First-principles data

[r2SCAN] ZnCu₂SiTe₂S₂ in C2: electrons' distance to the next band at their edge = 0.63 eV, holes' least distance to the next band, among the states near their edge = 0.01 eV, hole mass in the lightest direction = 0.78 mₑ, hole mass in the heaviest direction = 1.48 mₑ, distance from the holes' edge to the other spin's = 0.00 eV, holes' distance to the next band at their edge = 0.02 eV
[r2SCAN+rVV10] GdBiSe₃ (gadolinium bismuth selenide) in R3m: electrons' distance to the next band at their edge = 0.94 eV, holes' least distance to the next band, among the states near their edge = 0.35 eV, hole mass in the lightest direction = 0.65 mₑ, hole mass in the heaviest direction = 1.10 mₑ, distance from the holes' edge to the other spin's = 0.08 eV, holes' distance to the next band at their edge = 0.43 eV
[r2SCAN] MgZnS₂ (magnesium zinc sulfide) in Pna2₁: electrons' distance to the next band at their edge = 0.94 eV, holes' least distance to the next band, among the states near their edge = 0.00 eV, hole mass in the lightest direction = 1.44 mₑ, hole mass in the heaviest direction = 1.76 mₑ, distance from the holes' edge to the other spin's = 0.00 eV, holes' distance to the next band at their edge = 0.00 eV
[r2SCAN] Cu₃Ta₇O₁₉ (copper tantalum oxide) in P6₃/m: electrons' distance to the next band at their edge = 0.44 eV, holes' least distance to the next band, among the states near their edge = 0.00 eV, hole mass in the lightest direction = 3.10 mₑ, hole mass in the heaviest direction = 8.07 mₑ, distance from the holes' edge to the other spin's = 0.00 eV, holes' distance to the next band at their edge = 0.00 eV
[r2SCAN+rVV10] In₂Ba₃O₅Cl₂ in I4/mmm: electrons' distance to the next band at their edge = 1.16 eV, holes' least distance to the next band, among the states near their edge = 0.00 eV, hole mass in the lightest direction = 0.56 mₑ, distance from the holes' edge to the other spin's = 0.00 eV, holes' distance to the next band at their edge = 0.00 eV
[r2SCAN] Cd4ZnS5 in P63mc: electrons' distance to the next band at their edge = 0.59 eV, holes' least distance to the next band, among the states near their edge = 0.00 eV, hole mass in the lightest direction = 1.02 mₑ, hole mass in the heaviest direction = 3.35 mₑ, distance from the holes' edge to the other spin's = 0.00 eV, holes' distance to the next band at their edge = 0.00 eV
[r2SCAN+rVV10] TaMgLaCaO₆ in P2₁: electrons' distance to the next band at their edge = 0.19 eV, holes' least distance to the next band, among the states near their edge = 0.00 eV, hole mass in the lightest direction = 4.74 mₑ, hole mass in the heaviest direction = 16.46 mₑ, distance from the holes' edge to the other spin's = 0.00 eV, holes' distance to the next band at their edge = 0.17 eV
[r2SCAN+rVV10] Al₂Ge₂O₇ in C2/c: electrons' distance to the next band at their edge = 2.13 eV, holes' least distance to the next band, among the states near their edge = 0.00 eV, hole mass in the lightest direction = 3.86 mₑ, hole mass in the heaviest direction = 12.27 mₑ, distance from the holes' edge to the other spin's = 0.00 eV, holes' distance to the next band at their edge = 0.14 eV